Q: What does PBEsol ΔSCF on r²SCAN+rVV10 geometries give for a C atom (bonded to O and Mo; one of 6 alike) of intact adsorbed Mo(CO)6 on HfO2(-111) (monoclinic, fluorinated, F coverage 18.3 nm⁻²) (adsorption density 0.76 nm⁻²) (remark: not checked against measurements; the surface is metastable, as it has a lower form; a bond of the surface opens)?
A: The core-level C 1s binding-energy shift (relative to C bonded to O and Mo in gaseous hexacarbonylmolybdenum) is -0.17 eV.